Crystal & Space group & System & Method & Result \\
\hline
Ni1 Sb1 Se3 & C2/m, no. 12 & at p = 4.5 GPa & DFT (LDA) & density of states within about 0.2 eV of the Fermi level 0.584 states/eV per atom \\
Mo1 Te4 W1 & P$\bar{6}$m2, no. 187 & - & rev-vdW-DF2 & lattice constant a 3.535 Å; lattice constant c 14.09 Å; density 8.606 g/cm³; mean distance to the nearest neighbour 2.734 Å; shortest distance from W to its first shell of neighbours 2.737 Å; longest distance from W to its first shell of neighbours 2.737 Å \\